Calculations on CoCd4Po5 (I-4) with r2SCAN+rVV10 yield a formation energy from the elements of -0.2 eV atom⁻¹.